{"compound": "clean (0001) facet of Ru", "system": "tricarbonyl(trimethylenemethane)ruthenium adsorbed on a full inhibitor layer of (dimethylamino)dimethyl(octyl)silane (bound by SiMe2(nOct)(NMe2) → SiC12H28N* + ½ H2; 1.9 per nm²), less one molecule per cell,, lateral cell area 1.57 nm², under 10 Pa of gas", "method": "transition-state theory on rev-vdW-DF2//r2SCAN+rVV10", "remark": "not checked against measurements; it binds more strongly between the inhibitors; the reference layer relaxed to a lower form; with estimated vibrations", "log10 of the equilibrium fractional coverage by the intact molecule at 250 °C, ignoring reactions": -11.1}
{"compound": "amorphous HfO2 with 6.7 OH per 100 Å² of surface", "system": "reaction O-[C4H12NSi]* + Hf(OiPr)4 → O-Hf(OiPr)3* + [C4H12NSi]OiPr (Hf(OiPr)4 = tetraisopropoxohafnium) at a full inhibitor layer of bis(dimethylamino)dimethylsilane (bound by SiMe2(NMe2)2 + H* → SiC4H12N* + C2H7N; 1.7 per nm²), supercell area of 1.19 nm²", "method": "rev-vdW-DF2//r2SCAN+rVV10", "remark": "not checked against measurements; crowded by its periodic images; one patch of a glass that a learned potential made", "E_a from the adsorbed state [eV]": 2.13}
{"compound": "amorphous SiO2 with 4.1 OH per 100 Å² of surface", "system": "reaction O-H* + NiCp2 → O-Ni(C5H5)* + CpH (NiCp2 = bis(cyclopentadienyl)nickel) at a full inhibitor layer of (dimethylamino)trimethylsilane (bound by SiMe3(NMe2) + H* → SiC3H9* + C2H7N; 2.8 per nm²), less one molecule per cell,, lateral cell area 1.45 nm², under 10 Pa of gas", "method": "transition-state theory on ωB97M-V//r2SCAN+rVV10", "remark": "not checked against measurements; one patch of a glass that a learned potential made; the slab has a lower form; with estimated vibrations", "activation energy of the reaction from the adsorbed state, from the local Arrhenius slope at 250 °C [eV]": 1.23, "log10 of the rate constant from the adsorbed state in s⁻¹ at 250 °C": -0.1, "log10 of the reverse rate constant in s⁻¹ at 250 °C": 7.1, "k_B T² d ln k_des/dT for the gaseous product at 250 °C [eV]": 0.42, "lg(k_des/s⁻¹) for gaseous product desorption, T = 250 °C": 12.6, "log10 of the reactive sticking probability at 250 °C": -10.0}
{"compound": "O-precovered Mo(110) (θ = 0.5 ML, threefold hollows, 2×1 structure)", "system": "MoO2Cl2 adsorbed on a full inhibitor layer of aniline (bound by aniline → C6H6N* + ½ H2; 3.9 per nm²), supercell area of 1.82 nm²", "method": "optB88-vdW//r2SCAN+rVV10", "remark": "not checked against measurements", "molecular adsorption energy, E(surface + molecule) − E(surface) − E(molecule) [eV]": -0.62}